| compound | symmetry | system | theory | remark | energy of substitution [eV] |
|---|---|---|---|---|---|
| La2Rh3Ni | No. 166 | Ag atom occupying a Rh lattice site, substituted fraction x = 1/12 | optB88-vdW | doubtful: it includes the strain energy of another functional's geometry | 1.00 |
| Zn3STe2 | No. 21 | Ag atom occupying a Zn lattice site (next to 4 Te), substituted fraction x = 1/12 | BEEF-vdW | doubtful: it includes the strain energy of another functional's geometry | 1.07 |
| B2 YIn | - | Ta atom occupying an Y lattice site, substituted fraction x = 1/16 | MACE-MPA-0 (machine-learned potential) | - | 2.70 |
| ordered Hg0.25Zn0.75O | No. 31 | N atom occupying an O lattice site (site 2 of 3), substituted fraction x = 1/16 | SevenNet-l3i5 (machine-learned potential) | - | 3.78 |
| Mg2ScNbO6 | No. 146 | Sn atom occupying a Nb lattice site, substituted fraction x = 1/4 | HSE06 | doubtful: it includes the strain energy of another functional's geometry | 7.26 |
| LaPd6Bi | No. 123 | Sn atom occupying a Bi lattice site, substituted fraction x = 1/4 | PET-OMat-S (machine-learned potential) | - | -1.10 |
| Ta3Sn | Pm-3n | W substituting for Sn, 1 in 8 | r2SCAN | - | -0.18 |
| Hg2ZnTe3 | No. 119 | P atom occupying a Te lattice site (next to 4 Hg), substituted fraction x = 1/15 | PBEsol | - | 0.90 |